Calculated properties

cation-anion co-doped m-HfO$_2$ (P21/c), Al on 6.25% of cation sites, H on 3.12% of anion sites, cell and ions relaxed to zero stress, single Hf$_{30}$Al$_2$O$_{62}$H$_2$ SQS cell; DFT-LDA; mean static permittivity (at fixed strain) 17.1; lowest principal static permittivity (at fixed strain) 14.1; middle principal static permittivity (at fixed strain) 17.6; highest principal static permittivity (at fixed strain) 19.6
charge-compensated Y/Ce co-doped polar orthorhombic HfO$_2$ (Pca2_1) with Y on 6.25% and Ce on 3.12% of cation sites and vacancies on 1.56% of O sites, cell and ions relaxed to zero stress, single Hf$_{29}$Y$_2$CeO$_{63}$ SQS cell; DFT-LDA; mean static permittivity (at fixed strain) 21.9; static permittivity along the long axis a (at fixed strain) 19.6; static permittivity along b (at fixed strain) 23.5; static permittivity along the polar axis c (at fixed strain) 22.8
polar orthorhombic (Pca21) Hf0.75Zr0.25O2 with Y on 12.5% of the cation sites and compensating vacancies on 3.12% of the O sites, stress-free, one quasi-random Hf21Zr7Y4O62 cell; DFT (PBEsol); mean static permittivity (at fixed strain) 24.5; static permittivity along the long axis a (at fixed strain) 21.0; static permittivity along b (at fixed strain) 24.8; static permittivity along the polar axis c (at fixed strain) 27.8
Y/Mo co-substituted rutile TiO$_2$ (2 Y and 1 Mo per 16 f.u., each replacing one Ti), energetically most favorable arrangement found, no external stress, P1 space group, axes of the rutile parent cell with a ≤ b, single-domain fixed-cell response at 0 K; r2SCAN+rVV10 with PBEsol's Born charges and ε∞ (remark: this method missed its lab check; the rutile cell is partly reconstructed; the rutile cell can't hold a distortion that may lower it; the cell is polar, so this may be a frozen ferroelectric's response; undoped rutile TiO2 comes out much too soft); mean static permittivity 148; static permittivity along a 136; static permittivity along b 135; static permittivity along c 172
rocksalt MgO with 8 Mg replaced by Be in a supercell of 16 formula units, one quasi-random atomic arrangement, lattice vectors frozen at their stress-free values, symmetry P1, pseudo-cubic axes a, b, c from shortest to longest, one domain at 0 K; DFT (PBEsol) (remark: the same calculation in r2SCAN+rVV10 missed its lab check; the rock-salt cell is probably only metastable; the rock-salt cell is far from its ideal form; r2SCAN+rVV10 misses the rise in permittivity seen in real (Be,Mg)O films); mean static permittivity 9.36; static permittivity along b 8.82; static permittivity along c 9.53
perovskite SrZrO$_3$ with 1 Ca substituting for Zr and 1 O vacancy per 8 formula units, lowest-energy configuration found, zero stress, space group P1, pseudocubic axes a ≤ b ≤ c, single-domain response at 0 K and constant strain; DFT (PBEsol) (remark: the same calculation in r2SCAN+rVV10 missed its lab check; a very soft mode makes the permittivity uncertain along one axis; the cell is polar, so this may be a frozen ferroelectric's response); mean static permittivity 39.6; static permittivity along a 45.2; static permittivity along b 40.3; static permittivity along c 33.2
a (001) superlattice of perovskite SrZrO3 and BaZrO3, 1 and 1 cation planes in turn, stress-free, space group P21/m, pseudocubic axes a ≤ b, single domain at 0 K and fixed strain; DFT (PBEsol) (remark: not checked against measurements); mean static permittivity 44.1; static permittivity normal to the layers 45.1; static permittivity along a 43.1; static permittivity along b 44.1; static permittivity along c 45.1
HfO$_2$ (polar orthorhombic Pca2₁) doped with Be on 3.12% of the cation sublattice and charge-balanced by vacancies on 1.56% of O sites, (111)-oriented film at -2% biaxial strain, single Hf$_{31}$BeO$_{63}$ special quasirandom structure; DFT-LDA (remark: not checked against measurements); mean static permittivity (at fixed strain) 20.0; static permittivity normal to the film (at fixed strain) 21.5; mean optical permittivity 5.10; static permittivity along the long axis a (at fixed strain) 17.9; static permittivity along b (at fixed strain) 21.6; static permittivity along the polar axis c (at fixed strain) 20.3
tetragonal (P42/nmc) HfO2 with Na on 6.25% of the cation sites and compensating vacancies on 4.69% of the O sites, stress-free, one quasi-random Hf30Na2O61 cell; DFT-LDA (remark: the same calculation in r2SCAN+rVV10 missed its lab check; the tetragonal cell is distorted, and is tetragonal only on average); mean static permittivity (at fixed strain) 26.0; lowest principal static permittivity (at fixed strain) 22.8; middle principal static permittivity (at fixed strain) 23.2; highest principal static permittivity (at fixed strain) 32.1
P42/nmc-phase Hf$_{0.5}$Zr$_{0.5}$O$_2$ whose cation sites are 3.12% Sc and whose anion sites are 1.56% H, cell and ions relaxed to zero stress, single Zr$_{16}$Hf$_{15}$ScO$_{63}$H SQS cell; r2SCAN meta-GGA (remark: the same calculation in r2SCAN+rVV10 missed its lab check; functionals disagree widely); mean static permittivity (at fixed strain) 73.4; lowest principal static permittivity (at fixed strain) 17.9; middle principal static permittivity (at fixed strain) 93.8; highest principal static permittivity (at fixed strain) 108.6
tetragonal Hf$_{0.5}$Zr$_{0.5}$O$_2$:Y,P (P42/nmc, 3.12% Y and 3.12% P relative to all cations), cell and ions relaxed to zero stress, single Hf$_{15}$Zr$_{15}$YPO$_{64}$ SQS cell; r2SCAN meta-GGA (remark: the same calculation in r2SCAN+rVV10 missed its lab check; the tetragonal cell is distorted, and is tetragonal only on average; linear only in small fields; functionals disagree widely); mean static permittivity (at fixed strain) 41.5; lowest principal static permittivity (at fixed strain) 21.9; middle principal static permittivity (at fixed strain) 48.3; highest principal static permittivity (at fixed strain) 54.3
KTaO$_3$ (perovskite, 8 f.u. cell, 1 Na in place of K), stress-free, space group Pm-3m, pseudocubic axes a ≤ b ≤ c, single domain at 0 K and fixed strain; DFT-LDA (remark: the same calculation in r2SCAN+rVV10 missed its lab check; the soft mode is very sensitive to the pseudopotentials); mean static permittivity 203; static permittivity along a 203; static permittivity along b 203; static permittivity along c 203
polar orthorhombic (Pca21) Hf0.5Zr0.5O2 with Ho on 12.5% of the cation sites and compensating vacancies on 3.12% of the O sites, stress-free, one quasi-random Hf14Zr14Ho4O62 cell; HSE06 hybrid DFT; mean static permittivity (at fixed strain) 24.0; static permittivity along the long axis a (at fixed strain) 20.1; static permittivity along b (at fixed strain) 23.9; static permittivity along the polar axis c (at fixed strain) 28.1
polar orthorhombic (Pca21) Hf$_{0.5}$Zr$_{0.5}$O$_2$ with Sr on 3.12% of the cation sites and W on 3.12% of the cation sites, cell and ions relaxed to zero stress, single Hf$_{15}$Zr$_{15}$SrWO$_{64}$ SQS cell; r2SCAN meta-GGA; mean static permittivity (at fixed strain) 25.2; static permittivity along the long axis a (at fixed strain) 21.4; static permittivity along b (at fixed strain) 27.5; static permittivity along the polar axis c (at fixed strain) 26.8
Hf$_{0.5}$Zr$_{0.5}$O$_2$ (polar orthorhombic Pca2₁) doped with Ho on 18.8% of the cation sublattice and charge-balanced by vacancies on 4.69% of O sites, cell and ions relaxed to zero stress, single Hf$_{13}$Zr$_{13}$Ho$_6$O$_{61}$ SQS cell; r2SCAN+rVV10 (remark: the polar phase is strongly distorted; a more distorted form of the stress-free polar phase is lower); mean static permittivity (at fixed strain) 26.9; static permittivity along the long axis a (at fixed strain) 22.4; static permittivity along b (at fixed strain) 24.9; static permittivity along the polar axis c (at fixed strain) 33.3
P42/nmc-phase Hf$_{0.5}$Zr$_{0.5}$O$_2$ whose cation sites are 3.12% Al and whose anion sites are 1.56% H, cell and ions relaxed to zero stress, single Zr$_{16}$Hf$_{15}$AlO$_{63}$H SQS cell; r2SCAN+rVV10 (remark: this method missed its lab check; the cell is held, and may deform if free; functionals disagree widely); mean static permittivity (at fixed strain) 52.0; lowest principal static permittivity (at fixed strain) 18.2; middle principal static permittivity (at fixed strain) 65.7; highest principal static permittivity (at fixed strain) 72.0